First-principles data

rutile TiO2 (space group P42/mnm), -1% uniaxial strain along [001]; HSE06; theoretical direct band gap 3.344 eV; vs measured: unstrained TiO2 (rutile, P42/mnm): smallest direct gap = 3.2 eV